## KLaNb2O6 in P4/mmm, tetragonal, (100) in-plane biaxial strain of -0.5%
DFT (PBE) results
DOS near EF (about ±0.2 eV): 0.285 states/eV per atom
ΔE vs. the undeformed cell: 0.896 meV atom⁻¹
mean biaxial stress (tension positive): -1.990 GPa

## CeO4PdSr in I4mm, tetragonal, at the lattice parameters of SrCeNiO4
rVV10 results
remark: doubtful
DOS near EF (about ±0.2 eV): 0.981 states/eV per atom

## BaSrNbZrO6 in Pmmm
DFT (PBEsol) results
DOS near EF (about ±0.2 eV): 0.239 states/eV per atom

## ordered MoAs0.5P0.5 in P-6m2, hexagonal, at the lattice parameters of Ta2AsP
DFT (PBE) results
DOS near EF (about ±0.2 eV): 0.495 states/eV per atom
average Fermi velocity: 5.155 10⁵ m/s